Computed values

SnTe$_3$ [#123]; r²SCAN (remark: doubtful); lowest optical phonon at the zone centre (negative if imaginary): 12.44 cm⁻¹
BaRaPd2O6 [P3m1]; HSE06; lowest optical phonon at the zone centre (negative if imaginary): 68.58 cm⁻¹